Simulation summary

HSEsol gives SmIr2Ge2 (I4/mmm) a total magnetic moment per atom of 1.2 μB/atom.
DFT (LDA) predicts that MgPt2Ni (Cmmm) (+6.75% [010]/[100] shear strain) has a total magnetic moment per atom of 0.0 μB/atom.
vdW-DF-cx gives Mn3FeNi2 (P4/mmm) (-3% biaxial strain in the (110) plane) (remark: doubtful: the cells may be in different spin or electronic states, so their differences needn't come from the stated change) a total magnetic moment per atom of 2.0 μB/atom.
PBEsol+SOC gives CoNiTe2O2 (P4mm) (ε_biax = +2.4% in the (001) plane, all other strains zero) a total magnetic moment per atom of 0.1 μB/atom.